Calculated properties

| Compound | Space group | System | Method | Static dielectric constant |
|---|---|---|---|---|
| LaIrH$_{6}$ | #166 | under biaxial strain of +2.4% in the (11$\bar{2}$0) plane, other dimensions fixed | r2SCAN | 34.8 |